| crystal | system | functional | remark | ΔBE(Ru 3d5/2) vs. the substrate peak [eV] |
|---|---|---|---|---|
| bare RuAl(110) | surface Ru atom (bonded to 6 Al and 4 Ru, and to 2 C of the adsorbate; 0.1 Å above the adsorbate-free surface's top heavy atom; one of 2 alike) beside intact adsorbed pyrrole, coverage 1.00 per nm² | PBEsol ΔSCF on r²SCAN+rVV10 geometries | its lab check passed, but had no case like this | 0.24 |